Computed values

Formula	Space group	Case	Method	Remark	Result	expt.
PbZnCa	-	(10-10) thin film, roughly 12 Å in thickness, outermost Zn sites occupied by In	DFT-r2SCAN	-	workfunction 4.47 eV	-
strontium orthogermanate	I4/mmm	point defect Ge_i×, supercell size: 35 atoms, reference: pure elements	DFT-r2SCAN	doubtful: it includes the strain energy of another functional's geometry	ΔE_f 6.73 eV	-
RhCs2F4Cl2	I4/mmm	point defect Va_Cs×, 36-site supercell	DFT-r2SCAN	-	mean outward displacement of first-shell atoms from the defect site 0.085 Å; largest atomic shift in the host crystal 0.345 Å	-
GaNiCoSc	F-43m	point defect Sc_Co×, 32-site supercell	DFT-HSE06	-	density of electronic states g(E) within roughly 0.4 eV on either side of the Fermi level 0.281 states/eV per atom; spin polarisation of the electronic states near the Fermi level 44.86 %; total magnetization of the cell 8.891 Bohr magnetons; largest local spin magnetic moment μ_spin 1.606 Bohr magnetons	-
Pd5ScTe	P4/mmm	point defect S_Te, sublattice concentration 1/4	DFT-r2SCAN	-	unit-cell edge length a 4.056 Å; c-axis length 7.246 Å; average bond length at the dopant site (8 nearest neighbors) 2.580 Å; relative change in volume per atom -2.289 %	-
AlGa2Sb3	Pmm2	-	DFT-HSE06	-	calculated maximum bandgap in the neighbourhood of the Fermi energy 1.045 eV; calculated energy of the lowest unoccupied state relative to the highest occupied state 1.045 eV	-
Cs4Li4SeS3	Cm	-	DFT-PBEsol	doubtful: it relaxed to a cell whose proportions differ from the given one's by over 8%	hole conductivity effective mass (directional harmonic mean) 1.271 m0; enthalpy of mixing ΔH_mix from the Cmcm end members CsLiSe and CsLiS 0.876 meV per atom	-
lanthanum lutetium oxide(0001)	R-3	thickness t = 10.2 Å	DFT-HSE06	-	calculated energy band gap 2.77 eV	bulk LaLuO3 (perovskite, Pnma): optical gap 5.6 eV
Tl2FrF7	Cmmm	point defect F_i×, 30-site supercell	DFT-HSE06	doubtful	calculated maximum bandgap in the neighbourhood of the Fermi energy 2.271 eV	-
Ir2ThGe2	P4/nmm	point defect Va_Th×, 40-site supercell	DFT-r2SCAN	-	mean outward displacement of first-shell atoms from the defect site -0.018 Å; largest atomic shift in the host crystal 0.113 Å	-
monoclinic indium orthoniobate	-	point defect Ge_Nb, sublattice concentration 1/4	DFT-r2SCAN	-	total magnetization of the cell 1 Bohr magnetons; largest local spin magnetic moment μ_spin 0.341 Bohr magnetons	-
Ni3Pd2	Pm	-	HISS	-	calculated energy band gap 0.00 eV	-
Fe4B3	C2/c	(001) surface, 11.1 Å film	DFT (LDA)	-	magnetization M 0.96 Bohr magnetons per atom	-
GaZn2V	P4/mmm	point defect Va_Ga×, supercell size: 32 atoms, reference: pure elements	DFT-HSE06	doubtful: it includes the strain energy of another functional's geometry	ΔE_f 2.40 eV	-
Ti2Mo4Si5	C2/c	neutral Mo vacancy (8-fold site), 44-atom cell, from the pure elements	DFT-r2SCAN	-	ΔE_f 0.82 eV	-
NpSi3	P4/mmm	point defect Va_Si× (site 2 of 2), 32-site supercell	DFT-PBEsol	-	mean outward displacement of first-shell atoms from the defect site -0.025 Å; largest atomic shift in the host crystal 0.048 Å	-